First-principles data

formula; case; theory; remark; ¹⁷O quadrupole coupling C_Q (eQV_zz/h) [MHz]
amorphous InGaZnO4; "O atom (bonded to 1 In, 1 Ga and 2 Zn; 2.79 Å from the defect) at an O vacancy holding one H (charge +1; as H on metal; the missing O was bonded to 1 In and 2 Ga; nearest metals Ga at 1.9 Å, Ga at 2.1 Å, In at 2.3 Å, Zn at 2.8 Å and Zn at 3.1 Å)"; LAK on r²SCAN geometries; "such values missed their lab check; a learned potential made the glass; includes a lasting rearrangement of the glass"; -2.02